Calculated properties

Fe1 Li1 Na3 O6 Zn1 (space group No. 5); r2SCAN+U; mean atomic volume: 10.1 Å³/atom
O3 Sr1 Te1 (space group No. 5); r²SCAN; closest Te–O contact distance: 1.84 angstrom; closest Sr–O contact distance: 2.43 angstrom
Cl16 H14 O20 Sn21 (space group No. 155); r²SCAN; average Bader charge of Sn: 1.40 e; average Bader charge of O: -1.30 e; average Bader charge of H: 0.60 e; average Bader charge of Cl: -0.73 e
Am2 Cs1 Cu1 S4 (space group No. 63); r2SCAN+rVV10; average Bader charge of Cs: 0.78 e; average Bader charge of Cu: 0.52 e; average Bader charge of Am: 1.68 e; average Bader charge of S: -1.16 e
Ba2 S1 Te1 (space group No. 59); r2SCAN+rVV10; elastic stiffness C44: 14.2 GPa; elastic stiffness C55: 38.5 GPa; elastic stiffness C66: 14.4 GPa
Br6 Gd1 Y1 (space group No. 5); r2SCAN+rVV10; main component Vzz of the EFG tensor at Gd: 2.02 ×10²¹ V/m²; Gd quadrupolar asymmetry parameter ηQ: 0.28; absolute value of eQV_zz/h at the gadolinium nucleus: 62.0 MHz; highest nuclear quadrupole resonance frequency of gadolinium: 31.4 MHz; main component Vzz of the EFG tensor at Y: 0.57 ×10²¹ V/m²; Y quadrupolar asymmetry parameter ηQ: 0.13
Li2V6O13 (space group C2/m); HSE; theoretical band gap Eg: 0.00 eV
Fe4 Si2 Zr1 (space group No. 58); r²SCAN; μ_0M_s: 1.15 T; spin polarization ratio at the Fermi level: -4 %